rev-vdW-DF2//r2SCAN+rVV10 gives the reaction Ta-O-H* + SiH(NMe2)3 → Ta-O-SiH(NMe2)2* + HNMe2 (next cycle's ligand exchange; following O-H* + TaCl5 → O-TaCl4* + HCl and then O-TaCl4* + H2O → O-TaCl3(OH)* + HCl and then O-TaCl3(OH)* + H2O → O-TaCl2(OH)2* + HCl and then O-TaCl2(OH)2* + H2O → O-TaCl(OH)3* + HCl and then O-TaCl(OH)3* + H2O → O-Ta(OH)4* + HCl; the grafted Ta is bonded to one O and one OH of the surface) on α-cristobalite SiO₂(101) slab with 4.9 single Si–OH groups per square nanometer of surface (1.63 nm² surface cell) (remark: r2SCAN+rVV10 missed its lab check on barriers; a barrierless path may exist; a higher saddle may lie on the way; the saddle covers only a later part of the step) a barrier height ΔE‡ referenced to the adsorbed reactant state of 0.41 eV, a barrier height measured from the separated reactants of -0.84 eV and an overall energy barrier including desorption (largest rise from any state to a subsequent one) of 0.41 eV.